When Re_Ga in GaAs is calculated with r2SCAN, the distance from the Re atom to its nearest neighbour, As (charge +1) is 2.42 Å, the displacement of the Re atom from the lattice site (charge +1) is 0.05 Å, the distance from the Re atom to its nearest neighbour, As (charge 0) is 2.40 Å and the displacement of the Re atom from the lattice site (charge 0) is 0.03 Å.